First-principles data

compound & space group & theory & result \\
\hline
Ca$_2$YCu$_2$Al$_7$ & R$\bar{3}$m & r2SCAN & Y 4d orbital occupancy per atom 2.1; normalized first moment of the occupied Y 4d projected density of states about E$_F$ -2.29 eV; Cu 3d orbital occupancy per atom 9.7; normalized first moment of the occupied Cu 3d projected density of states about E$_F$ -3.84 eV; Al 3p orbital occupancy per atom 2.6; normalized first moment of the occupied Al 3p projected density of states about E$_F$ -3.13 eV \\
RbPdAlF$_6$ & Pnma & r2SCAN & Rb 4p orbital occupancy per atom 6.0; Rb 4p-band center vs. VBM (occupied states) -9.11 eV; Pd 4d orbital occupancy per atom 8.3; Pd 4d-band center vs. VBM (occupied states) -1.83 eV; Al 3p orbital occupancy per atom 0.5; Al 3p-band center vs. VBM (occupied states) -5.87 eV \\